Simulation summary

Calculations on an isolated system of one neutral helium atom and one neutral cobalt atom (lowest-energy state found, zero impact parameter, as a function of c.m. collision energy) with scalar-relativistic MP2 (remark: not checked against measurements) yield a classical turning point at 1 eV of 1.478 Å, a classical turning point at 3 eV of 1.217 Å, a classical turning point at 10 eV of 0.970 Å, a classical turning point at 30 eV of 0.752 Å, a classical turning point at 100 eV of 0.529 Å and a classical turning point at 300 eV of 0.3621 Å.
With scalar-relativistic CCSD(T), we obtain for an isolated system of one neutral copper atom and one neutral iodine atom (lowest-energy state found, zero impact parameter, as a function of c.m. collision energy) (remark: not checked against measurements) a classical turning point at 1000 eV of 0.636 Å.
With scalar-relativistic Hartree-Fock, we obtain for an isolated system of one neutral magnesium atom and one neutral molybdenum atom (lowest-energy state found, zero impact parameter, as a function of c.m. collision energy) (remark: not checked against measurements) a classical turning point at 1 eV of 2.416 Å, a classical turning point at 3 eV of 2.066 Å, a classical turning point at 10 eV of 1.662 Å, a classical turning point at 30 eV of 1.321 Å, a classical turning point at 100 eV of 1.004 Å and a classical turning point at 300 eV of 0.726 Å.
With scalar-relativistic MP2, we obtain for an isolated system of one neutral vanadium atom and one neutral bromine atom (lowest-energy state found, zero impact parameter, as a function of c.m. collision energy) (remark: not checked against measurements) a classical turning point at 30 eV of 1.301 Å, a classical turning point at 100 eV of 1.031 Å, a classical turning point at 300 eV of 0.794 Å and a classical turning point at 1000 eV of 0.550 Å.
With scalar-relativistic r²SCAN, we obtain for an isolated system of one neutral neon atom and one neutral gold atom (lowest-energy state found, zero impact parameter, as a function of c.m. collision energy) (remark: not checked against measurements) a classical turning point at 1 eV of 2.041 Å, a classical turning point at 3 eV of 1.766 Å, a classical turning point at 10 eV of 1.488 Å, a classical turning point at 30 eV of 1.249 Å, a classical turning point at 100 eV of 0.984 Å and a classical turning point at 300 eV of 0.750 Å.
Calculations on an isolated system of one neutral chlorine atom and one neutral tantalum atom (lowest-energy state found, zero impact parameter, as a function of c.m. collision energy) with scalar-relativistic r²SCAN (remark: not checked against measurements) yield a classical turning point at 300 eV of 0.821 Å, a classical turning point at 1000 eV of 0.586 Å and a classical turning point at 3000 eV of 0.4154 Å.
With scalar-relativistic ωB97M-V, we obtain for an isolated system of one neutral aluminum atom and one neutral rhodium atom (lowest-energy state found, zero impact parameter, as a function of c.m. collision energy) (remark: not checked against measurements) a classical turning point at 1000 eV of 0.518 Å and a classical turning point at 3000 eV of 0.348 Å.
With scalar-relativistic r²SCAN, we obtain for an isolated system of one neutral cesium atom and one neutral lead atom (lowest-energy state found, zero impact parameter, as a function of c.m. collision energy) (remark: not checked against measurements) a classical turning point at 300 eV of 1.063 Å, a classical turning point at 1000 eV of 0.795 Å and a classical turning point at 3000 eV of 0.581 Å.
With scalar-relativistic CCSD(T), we obtain for an isolated system of one neutral vanadium atom and one neutral mercury atom (lowest-energy state found, zero impact parameter, as a function of c.m. collision energy) (remark: not checked against measurements) a classical turning point at 1 eV of 2.293 Å, a classical turning point at 3 eV of 2.032 Å, a classical turning point at 10 eV of 1.722 Å, a classical turning point at 30 eV of 1.434 Å and a classical turning point at 100 eV of 1.127 Å.
With scalar-relativistic LDA, we obtain for an isolated pair of neutral Hf and Pb atoms (lowest electronic state found, head-on collision, by centre-of-mass energy) (remark: not checked against measurements) a classical turning point at 300 eV of 1.022 Å, a classical turning point at 1000 eV of 0.778 Å and a classical turning point at 3000 eV of 0.588 Å.
Calculations on an isolated system of one neutral nitrogen atom and one neutral krypton atom (lowest-energy state found, zero impact parameter, as a function of c.m. collision energy) with scalar-relativistic r²SCAN (remark: not checked against measurements) yield a classical turning point at 1 eV of 2.208 Å, a classical turning point at 3 eV of 1.745 Å, a classical turning point at 10 eV of 1.322 Å, a classical turning point at 30 eV of 1.083 Å, a classical turning point at 100 eV of 0.842 Å and a classical turning point at 300 eV of 0.616 Å.
Calculations on an isolated system of one neutral nitrogen atom and one neutral gallium atom (lowest-energy state found, zero impact parameter, as a function of c.m. collision energy) with scalar-relativistic CCSD(T) (remark: not checked against measurements) yield a classical turning point at 1 eV of 1.426 Å, a classical turning point at 3 eV of 1.333 Å, a classical turning point at 10 eV of 1.183 Å, a classical turning point at 30 eV of 0.998 Å, a classical turning point at 100 eV of 0.759 Å and a classical turning point at 300 eV of 0.558 Å.
With scalar-relativistic ωB97M-V, we obtain for an isolated system of one neutral chromium atom and one neutral indium atom (lowest-energy state found, zero impact parameter, as a function of c.m. collision energy) (remark: not checked against measurements) a classical turning point at 1000 eV of 0.608 Å and a classical turning point at 3000 eV of 0.4271 Å.
Calculations on an isolated system of one neutral calcium atom and one neutral iodine atom (lowest-energy state found, zero impact parameter, as a function of c.m. collision energy) with scalar-relativistic PBE0 (remark: not checked against measurements) yield a classical turning point at 1000 eV of 0.608 Å and a classical turning point at 3000 eV of 0.4167 Å.
With scalar-relativistic MP2, we obtain for an isolated pair of neutral As and W atoms (lowest electronic state found, head-on collision, by centre-of-mass energy) (remark: not checked against measurements; lacks spin-orbit coupling, which matters here) a classical turning point at 1 eV of 1.771 Å, a classical turning point at 3 eV of 1.710 Å, a classical turning point at 10 eV of 1.582 Å and a classical turning point at 30 eV of 1.396 Å.
Calculations on an isolated system of one neutral silicon atom and one neutral lutetium atom (lowest-energy state found, zero impact parameter, as a function of c.m. collision energy) with scalar-relativistic ωB97M-V (remark: not checked against measurements) yield a classical turning point at 1000 eV of 0.556 Å and a classical turning point at 3000 eV of 0.3874 Å.
With scalar-relativistic CCSD(T), we obtain for an isolated system of one neutral tin atom and one neutral antimony atom (lowest-energy state found, zero impact parameter, as a function of c.m. collision energy) (remark: not checked against measurements) a classical turning point at 1 eV of 2.045 Å, a classical turning point at 3 eV of 1.948 Å, a classical turning point at 10 eV of 1.761 Å, a classical turning point at 30 eV of 1.525 Å, a classical turning point at 100 eV of 1.243 Å and a classical turning point at 300 eV of 0.998 Å.
Calculations on an isolated system of one neutral silver atom and one neutral tin atom (lowest-energy state found, zero impact parameter, as a function of c.m. collision energy) with scalar-relativistic ωB97M-V (remark: not checked against measurements) yield a classical turning point at 1000 eV of 0.717 Å and a classical turning point at 3000 eV of 0.518 Å.
With scalar-relativistic ωB97M-V, we obtain for an isolated system of one neutral antimony atom and one neutral hafnium atom (lowest-energy state found, zero impact parameter, as a function of c.m. collision energy) (remark: not checked against measurements) a classical turning point at 300 eV of 0.986 Å, a classical turning point at 1000 eV of 0.738 Å and a classical turning point at 3000 eV of 0.543 Å.
Calculations on an isolated pair of neutral Ru and Sn atoms (lowest electronic state found, head-on collision, by centre-of-mass energy) with scalar-relativistic PBE0 (remark: not checked against measurements) yield a classical turning point at 1 eV of 1.939 Å, a classical turning point at 3 eV of 1.860 Å, a classical turning point at 10 eV of 1.697 Å, a classical turning point at 30 eV of 1.483 Å, a classical turning point at 100 eV of 1.210 Å and a classical turning point at 300 eV of 0.952 Å.
With scalar-relativistic r²SCAN, we obtain for an isolated system of one neutral iron atom and one neutral yttrium atom (lowest-energy state found, zero impact parameter, as a function of c.m. collision energy) (remark: not checked against measurements) a classical turning point at 1 eV of 1.613 Å, a classical turning point at 3 eV of 1.532 Å, a classical turning point at 10 eV of 1.390 Å, a classical turning point at 30 eV of 1.217 Å, a classical turning point at 100 eV of 0.996 Å and a classical turning point at 300 eV of 0.796 Å.
With scalar-relativistic LDA, we obtain for an isolated system of one neutral chlorine atom and one neutral copper atom (lowest-energy state found, zero impact parameter, as a function of c.m. collision energy) (remark: not checked against measurements) a classical turning point at 1 eV of 1.488 Å, a classical turning point at 3 eV of 1.435 Å, a classical turning point at 10 eV of 1.311 Å, a classical turning point at 30 eV of 1.129 Å, a classical turning point at 100 eV of 0.889 Å and a classical turning point at 300 eV of 0.689 Å.
With scalar-relativistic r²SCAN, we obtain for an isolated system of one neutral magnesium atom and one neutral cobalt atom (lowest-energy state found, zero impact parameter, as a function of c.m. collision energy) (remark: not checked against measurements; r2SCAN's free Co atom has a configuration that isn't the lowest in CCSD(T)) a classical turning point at 1 eV of 1.830 Å, a classical turning point at 3 eV of 1.661 Å, a classical turning point at 10 eV of 1.379 Å, a classical turning point at 30 eV of 1.118 Å and a classical turning point at 100 eV of 0.869 Å.
Calculations on an isolated system of one neutral nitrogen atom and one neutral thallium atom (lowest-energy state found, zero impact parameter, as a function of c.m. collision energy) with scalar-relativistic MP2 (remark: not checked against measurements) yield a classical turning point at 300 eV of 0.693 Å, a classical turning point at 1000 eV of 0.4833 Å and a classical turning point at 3000 eV of 0.3229 Å.